{"compound": "2D heterostructure MoO3/SnS2", "method": "r2SCAN+rVV10 with HSE06 band edges", "electron barrier from the bottom layer into the top layer [eV]": -1.69}
{"compound": "F-43m ScPtSb(110) on F-43m GaSb(110)", "method": "r2SCAN+rVV10", "ideal work of separation [J m⁻²]": 1.84, "shortest interatomic distance across the interface [Å]": 2.71, "interface dipole Δ [eV]": 0.125}